compound  symmetry  case  method  remark  result
SiH$_4$/α-cristobalite SiO$_2$(101) with 4.9 F nm⁻²  -  molecularly adsorbed at 0.61 per nm²  HSE06-D3//r²SCAN+rVV10  not checked against measurements  adsorbate binding energy E$_b$ (more negative = stronger binding) -0.24 eV
intermediate structure of antiparallel bilayer SnSe$_2$ halfway between its AbC-AcB and AbC-BaC states  -  2 GPa pressure applied perpendicular to the layers, first letter is the lowest site, anion sites in capitals  LDA  not checked against measurements  energy (enthalpy) change on going from AbC AcB to this stacking 55.77 meV per unit cell; perpendicular distance between facing atomic planes of neighbouring layers 2.632 Å
hexagonal Mg$_3$Sn  No. 194  DFT-r2SCAN optimised crystal structure  r²SCAN + Boltzmann transport with a constant mean free path  this method missed its lab check; the bands' parts of the mean Hall coefficient nearly cancel, so unequal scattering could change even its sign  single-band carrier concentration at 295 K from the absolute value of the mean R$_H$ 3.79 ×10²² cm⁻³; ratio of Hall mobility to mean free path (in nm) at 295 K 1.43 cm²/Vs
aqueous cleavage of the Si-H bond of Si(OH)-H on an edge of a ten-atom cage cut from silicon and capped with H, as on a (100) face (a cluster model of silicon) by HF  -  3 extra explicit H2O, [etchant] = 1 M, associative pathway  r²SCAN-D4/SMD//B3LYP-D4  this method missed its lab check  effective activation Gibbs energy at 25 °C (maximum rise above the lowest preceding minimum, reactants included) 49.9 kJ/mol; log10 of the Eyring rate constant per bond (s⁻¹) at 25 °C and 1 M etchant 4.0
gas-phase reaction AlH3(NMe3) + HF → AlH2F(NMe3) + H2  -  -  r²SCAN-D4//PBE0-D3(BJ)  -  reaction enthalpy at 298 K -189.7 kJ/mol
clean (110) surface of tungsten  -  Si2Cl6 adsorbed on a full inhibitor layer of (dimethylamino)trimethylsilane (bound by SiMe3(NMe2) → SiC5H14N* + ½ H2; 2.0 per nm²), supercell area of 1.48 nm²  optB88-vdW//r²SCAN+rVV10  not checked against measurements; it binds more strongly between the inhibitors  molecular adsorption energy (negative if bound) -0.68 eV
reaction HF + Si(NH$_2$)$_2$(NHSiH$_3$)$_2$ → NH$_3$ + SiF(NH$_2$)(NHSiH$_3$)$_2$ in aqueous solution  -  pure water as a continuum only, non-dissociated solutes at 1 mol/L  ωB97M-V/C-PCM//B3LYP-D4  checked against only a few measurements  Gibbs free energy change for the reaction at 25 °C -95.4 kJ/mol
gaseous W(CO)(NO)⁻  -  singlet, anion of: carbonyl(nitrosyl)tungsten  ωB97M-V//ωB97X-D3(BJ)  spin-contaminated  relative electronic energy of the triplet (singlet = 0) 0.45 eV
O-site N dopant in a-InGaZnO$_4$ (270 K/ps quench)  -  fourfold oxygen site, bonds of 2.00 and 2.00 Å to Zn, 2.09 Å to In and 2.26 Å to Ga before defect formation  HISS  a learned potential made the glass; not checked against measurements, and a related check on crystals missed; a single hole may be bound too weakly; one site in one model; includes a lasting rearrangement of the glass  effective correlation energy U_eff 0.32 eV
rhombohedral YOF  R-3m  As on Y's site  DD-RSH-CAM  -  maximum stable charge state, q$_{max}$ 2 e; lowest stable charge state -2 e
ligand-transfer intermediate in the gas-phase reaction MoOCl$_3$ + AlH(CH$_3$)$_2$ → MoH(O)Cl$_2$ + Al(CH$_3$)$_2$Cl  -  doublet, with both the old and the new bonds  ωB97X-D3(BJ)  -  Mo–Cl separation for the bond that undergoes scission in the reaction 2.44 Å; Mayer bond order of the reaction's scissile Mo–Cl bond 0.64; Al–H separation for the bond that undergoes scission in the reaction 1.76 Å; Mayer bond order of the reaction's scissile Al–H bond 0.34; r_Mo–H (bond formed during the reaction) 1.79 Å; Mayer bond index of the Mo-H bond that the reaction creates 0.59
cubic NiSi$_2$  No. 225  randomly placed Ni vacancies, concentration 17% on the nickel sublattice, 5.8 per 100 sites overall  GGA-PBEsol  -  d$_{min}$(Ni–Ni) 3.65 Å; closest Ni···Si contact 2.30 Å; d$_{min}$(Si–Si) 2.37 Å
CH$_3$CH* dissociation into CH$_3$* + CH* on the silicon-terminated (210) surface of TiSi (b < c < a setting)  -  -  r²SCAN+rVV10//rev-vdW-DF2  the same calculation in rev-vdW-DF2 missed its lab check  forward activation barrier from the adsorbed reactant 1.76 eV
wurtzite AlN  -  hydrogen interstitial paired with a hydrogen interstitial, charge 0, C3v symmetry, atom: the other of the defect's two H, with 1 H and 3 Al as neighbours  r²SCAN  -  largest eigenvalue of the on-site force-constant matrix (all other atoms held fixed) 34.8 eV/Å²; middle eigenvalue of the on-site force-constant matrix with all other atoms held fixed 5.84 eV/Å²; on-site IFC (softest axis, other atoms fixed) 5.80 eV/Å²; H − D isotopic difference in harmonic zero-point vibrational energy (ZPVE) 90 meV
fluorine-functionalized amorphous HfO$_2$ at a coverage of 6.7 F/nm²  -  reaction aniline → NHPh* + H* (by N-H scission), supercell area of 1.19 nm²  r²SCAN+rVV10  one patch of a glass that a learned potential made; the slab has a lower form  d$_{TS}$(H–O) of the bond formed in the reaction 1.15 Å; d$_{TS}$(N–Hf) of the bond formed in the reaction 2.31 Å; N–H separation at the saddle point for the bond that breaks 1.36 Å; lower bound on the saddle-point imaginary frequency 622 cm^-1
amorphous In-Ga-O with In:Ga = 1:1  -  In atom (with a share of the trapped electrons; neighbours O at 2.09, 2.18, 2.24 and 2.36 Å; nearest metal In at 2.98 Å; 1.72 Å from the defect) at an O vacancy (charge 0; the missing O was bonded to 3 In; nearest metals In at 1.7 Å, In at 1.9 Å, In at 2.6 Å, Ga at 3.4 Å and Ga at 3.5 Å)  HSE06 on r²SCAN geometries  such values missed their lab check, which had only other elements; a learned potential made the glass  ¹¹⁵In quadrupolar coupling constant C_Q 314 MHz; quadrupolar asymmetry parameter η$_Q$ 0.40
amorphous Al$_2$O$_3$ film surface with an areal OH density of 7.2/nm²  -  RuO4 adsorbed, 10 Pa gas pressure, 1.11 nm² cell  transition-state theory on optB88-vdW//r²SCAN+rVV10  not checked against measurements; includes a surface proton's move; one patch of a glass that a learned potential made; the slab has a lower form  log10 θ$_{mol}$,eq (fractional, non-reactive) at 250 °C -4.4
Br⁻ formation from gaseous PtBr(CO)$_2$ by electron-induced ion-pair dissociation, leaving Pt(CO)$_2$⁺  -  -  CCSD(T)//ωB97X-D3(BJ)  not checked against measurements  E$_{th}$ (thermochemical, 0 K) 7.33 eV
amorphous InGaZnO_x (In/Ga/Zn molar ratio 2/1/2)  -  O atom (bonded to 2 In and 2 Zn; 3.08 Å from the defect) at an O vacancy (charge 0; the missing O was bonded to 3 In and 1 Ga; nearest metals Ga at 1.8 Å, In at 2.0 Å, In at 2.4 Å, In at 2.5 Å and Ga at 3.5 Å)  r²SCAN  not checked against measurements; a learned potential made the glass; with the core hole its sign may differ  initial-state ΔBE(O 1s) vs. the O mean in the defect-free film 0.10 eV; initial-state O 1s core-level binding energy shift relative to the same atom in the defect-free structure -0.18 eV
B* on Co/Si-terminated CoSi(100)  -  B at its most stable site, 1.3 atoms/nm²  rev-vdW-DF2  run without spin, though it may be magnetic  max. host atom displacement 0.48 Å; energy cost of distorting the host lattice 0.78 eV
an N vacancy near the interface of Si3N4 on the polar faces of Al0.25Ga0.75N  -  3.4 Å into the amorphous Si3N4 from interface 1, the metal face, (0001), of Al0.25Ga0.75N against Si3N4, total charge +2, reaction: H in the N vacancy → the vacancy + H on a nearby anion  HISS  one path at one site in one model; not checked against measurements  energy barrier from the initial state to the transition state 1.76 eV; reverse activation energy 2.10 eV; total-energy change from initial to final state -0.34 eV
clean Ni(100) surface after uptake of 8.3 S atoms/nm²  -  reaction 1/2 S2(g) → S(surface), cell area 0.96 nm²  r²SCAN+rVV10  this method missed its lab check  ΔE$_r$ averaged over coverage from 0 to this value -3.30 eV; mean ΔE$_{rxn}$ from 4.2 nm⁻² up to this coverage -2.83 eV
zincblende AlSb  -  chromium interstitial, using elemental reference phases for the atomic chemical potentials  HSE06  a lower state may be missing; a hybrid suits this metal reservoir poorly; not checked against measurements  formation energy (E$_F$ = E$_g$/2) 1.24 eV; q minimizing the formation energy E$_f$(q) at E$_F$ = E$_g$/2 above the VBM 1 e; defect formation energy at the valence band maximum (q = +1) 0.36 eV
ZrO2  Pca21  interstitial Co  HSE06  a lower state may be missing; a further charge may be stable; this method missed its lab check  lowest stable charge state -1 e
O-site F dopant at a head-to-tail 90° domain wall on the (101) plane of tetragonal PbTiO$_3$  -  defect of charge +1 located at (0, 0.5, 0.5) in the paraelectric parent cell, one per 89 Å² of wall area  PBEsol on r²SCAN+rVV10 geometries  not checked against measurements; the periodic cell distorts the wall's potential step; uncorrected for its images' field, which can attract the wall; a lower bound  ΔE$_{barrier}$ for the DW to pass the defect, overall, easier direction 0.076 eV; overall energy barrier for the domain wall to pass the defect, harder direction 0.107 eV
cubic LaIn$_3$  No. 221  DFT-r2SCAN optimised crystal structure  r²SCAN  -  ⟨v$_F$⟩ 8.69 ×10⁵ m/s
3C-SiC  No. 216  bromine dopant on a carbon site  DD-RSH-CAM + a hydrogenic model with r²SCAN's band mass  -  (+1/0) thermodynamic transition level above the valence band edge 2.40 eV; (+1/0) thermodynamic transition level below the conduction band edge 0.04 eV
H-terminated Si(110) (apart from the reaction site)  -  band of the Si-H stretch of SiH bonded to three Si (one mode per cell) at the reacting site after the step GeH3* → GeH* + H2(g) (at two bonded surface atoms (Si-GeH3 and Si-H)), simulation cell of 1.3 nm²  r²SCAN+rVV10  the product may have lower forms  harm. freq. 2183 cm^-1; anharmonic wavenumber estimated from a Morse potential 2104 cm^-1; harmonic frequency with H replaced by D 1570 cm^-1
hexagonal Ru  No. 194  solute Ag on the (0001) surface, Ag substituting for a step-edge Ru atom at the close-packed A step (square microfacet), one per 8.1 Å of step, unreconstructed vicinal (01-19) surface, alternating A and B steps, mean terrace width 10.5 Å  GGA-PBEsol  converged only to about 0.04 eV  change in work function (Φ − Φ$_{clean}$) 0.01 eV
the aqueous cleavage of the Al-O bond of Al(OH)2(H2O)-OSi(OH)3 (a cluster model of a silicate of Al) by H3PO4  -  3 further explicit waters, etchant at 1 mol/L, a path on which the metal first binds the new group  ωB97M-V/C-PCM//B3LYP-D4  this method missed its lab check; includes the metal's uptake of water; the metal may hold too few waters; forms with a further bridge, which can be much lower, were left out  Gibbs free energy at 25 °C of the 3rd intermediate (bond uncleaved, newly coordinated non-aqua ligand on the metal) minus that of the isolated reactants -21.5 kJ/mol; G(TS4) − G(separated reactants) for Al-O cleavage at 25 °C -4.1 kJ/mol; relative Gibbs energy of the post-reaction complex (25 °C, separated reactants as zero) -36.0 kJ/mol
the reaction SiClCH3* → CH3* + SiCl* on Si-terminated hexagonal MoSi2(10-11)  -  -  r²SCAN+rVV10//rev-vdW-DF2  not checked against measurements  reaction energy E$_{rxn}$, non-interacting separate adsorbates -0.24 eV
zinc-blende-type ZnO alloyed with Mg at a cation fraction of 16.7%  -  zero external stress, random alloy modelled by one Zn$_{40}$Mg$_8$O$_{48}$ SQS  r²SCAN  not checked against measurements  lattice parameter a 4.553 Å